InCdIO6 (No. 150) | HSE06+D3 | low-frequency dielectric constant 10.6
ZnCs2O2 (No. 72) | DFT-r2SCAN | low-frequency dielectric constant 13.7
PtNa2C2 (No. 164) | r2SCAN+rVV10 | low-frequency dielectric constant 12.9
Ag2Si2O5 (No. 7) | DFT-r2SCAN | low-frequency dielectric constant 8.4
LuNaO2 (No. 15) | DFT-r2SCAN | low-frequency dielectric constant 14.6
anhydrous thallium alum (No. 147) | DFT-r2SCAN | low-frequency dielectric constant 9.0
SrBa2TeO6 (No. 12) | DFT-r2SCAN | low-frequency dielectric constant 16.2
aluminum oxide hydroxide (No. 31) | DFT-r2SCAN | low-frequency dielectric constant 9.3